DFT results

DFT (PBEsol) run on Mo3O7F2 (No. 38), wavelength: 555, thickness: 200 finished: contrast of the reflectance between polarisations at 555 nm = 11 points